DFT results

| compound | space group | system | theory | result | expt. |
|---|---|---|---|---|---|
| CdMgS2 | Pmc2_1, No. 26 | - | r2SCAN+rVV10 | E_form -1.2 eV atom⁻¹ | - |
| As3Li7Ni2 | P3m1, No. 156 | - | DFT-r2SCAN | bulk elastic modulus 66 GPa | - |
| AuKTl2 | P6_3/mmc, No. 194 | nonmagnetic calculation | DFT-r2SCAN | ρ 8.90 g cm⁻³; crystal binding energy relative to isolated atoms 2.27 eV atom⁻¹; D(E_F) 0.49 per eV per atom | - |
| Mn4Pd5Sn4 | P-4m2, No. 115 | - | DFT-r2SCAN | mean atomic volume 19 Å³ per atom | - |
| zircon-type tantalum borate | - | - | r2SCAN, harmonic | lowest zone-center optical phonon frequency from r2SCAN (imaginary modes shown as negative) 162 cm-1; maximum Γ-point phonon frequency ω_max (r²SCAN, no non-analytic term correction) 1004 cm-1; lowest phonon frequency at cell-doubling wave vectors from r2SCAN (negative values denote imaginary modes) 100 cm-1; frequency of the leading phonon instability in r²SCAN (negative, 0 if no mode is unstable) 0 cm-1; maximum phonon frequency (r2SCAN) 1165 cm-1; ⟨ω_ph⟩ (r2SCAN) 545 cm-1 | - |
| YCuTeS | Pnma | - | DFT-HSE06 | calculated E_gap 1.7 eV | - |
| AgBr4Fe | P-42c, No. 112 | - | r2SCAN+U | ρ 3.96 g cm⁻³; formation energy ΔE_cp relative to the most competing phases 5 meV atom⁻¹ | - |
| zircon lutetium orthovanadate | - | - | r2SCAN+rVV10 | ρ 6.35 g cm⁻³; formation energy ΔE_cp relative to the most competing phases -204 meV atom⁻¹; crystal binding energy relative to isolated atoms 6.78 eV atom⁻¹ | density = 6.266 g/cm³ (zircon-type, single crystal, 296 K, X-ray density, single-crystal X-ray diffraction) |